Calculated properties

Formula	Method	Adatom diffusion barrier on a flat terrace [eV]	Step-down barrier E<sub>down</sub> [eV]	log₁₀ of the nucleation density in islands/cm²	Relative exposed seed area (1 ML deposited) [%]	Fraction of atoms that exchange places with seed atoms [%]
homoepitaxial Ag(100) film grown at 345 K and 100 ML/s	VASP (PBE)	0.447	0.585	12.90	29.5	0.0
Au/Pd(100) (ε = −2%, T = 370 K, F = 0.3 ML/s)	VASP (PBE)	0.552	0.488	12.38	1.70	0.0